{"compound": "Y2AuPt3", "space_group": "No. 99", "method": "GGA-PBEsol", "formation energy from the elements [eV/atom]": -0.86}
{"compound": "MoIr3", "space_group": "Cmcm", "system": "on the lattice of MnIr3", "method": "GGA-PBEsol", "mean nearest-neighbour (NN) spacing [Å]": 2.636, "average distance from the Mo site to its 12 nearest neighbors [Å]": 2.663}
{"compound": "MgCd2SSe2", "space_group": "No. 44", "method": "r2SCAN meta-GGA", "ΘD (elastic) [K]": 214.4}
{"compound": "C28Cl14O6", "space_group": "No. 14", "method": "HSE06+D3(BJ)", "calculated smallest valence-to-conduction band gap at the same k-point [eV]": 1.391}
{"compound": "In6TeSe2S3", "space_group": "No. 156", "method": "HSE06+D3", "calculated smallest valence-to-conduction band gap at the same k-point [eV]": 0.803, "median energy of optical excitations [eV]": 5.415}
{"compound": "Ba2PdTe", "space_group": "No. 166", "method": "MACE-MPA-0 (machine-learned potential)", "elastic modulus C44 [GPa]": 16.59, "Poisson's ratio from the Hill-averaged bulk and shear moduli": 0.265, "longitudinal wave speed cL in a polycrystal [km s⁻¹]": 3.007, "S-wave velocity of the polycrystalline material [km s⁻¹]": 1.700, "ΘD (elastic) [K]": 164.6}
{"compound": "BaSrCa2As2O", "space_group": "No. 107", "method": "SevenNet-l3i5 (machine-learned potential)", "min. optical phonon freq. at Γ (imag. as negative) [cm^-1]": 62.34}
{"compound": "NaSr2Pb2B3N6", "space_group": "No. 69", "method": "revTPSS", "calculated smallest valence-to-conduction band gap at the same k-point [eV]": 1.000}